DFT results

Formula	Space group	Theory	Softest optical mode frequency at q = 0 (negative if unstable) [cm^-1]
ordered Ga0.4Al0.6As	Cm	DFT (PBEsol)	69.07